Within HSE06, Sc at a substitutional site (Sc_Si) in Si-I (charge 0, spin 1/2, about Cs symmetry, nucleus: Sc with 4 Si at 2.61 to 2.67 Å, part of the defect, 2.67 Å from the atom with the most spin) (remark: transition-metal guests' couplings missed their lab check; sensitive to the k-mesh; rough, as it's sensitive to the k-mesh) is found to have a smallest-magnitude principal value of the ⁴⁵Sc hyperfine tensor of 11.2 MHz, a middle-magnitude principal ⁴⁵Sc HFCC of 13.3 MHz, a scandium-45 principal hyperfine parameter of greatest magnitude of 85.5 MHz and a core-polarisation contribution to A_iso(⁴⁵Sc) of -20.9 MHz.

Sc substituting for Si (Sc_Si) in quartz (SiO2) (P3_221, trigonal) (charge +1, spin 1, about C1 symmetry, nucleus: Sc with 5 O at 1.85 to 2.32 Å, part of the defect, 3.27 Å from the atom with the most spin) was studied in HSE06 (remark: transition-metal guests' couplings missed their lab check; a lower, rearranged state exists), where its smallest-magnitude principal value of the ⁴⁵Sc hyperfine tensor equals -7.77 MHz, its middle-magnitude principal ⁴⁵Sc HFCC equals -8.29 MHz, its scandium-45 principal hyperfine parameter of greatest magnitude equals -8.83 MHz and its core-polarisation contribution to A_iso(⁴⁵Sc) equals 0.88 MHz.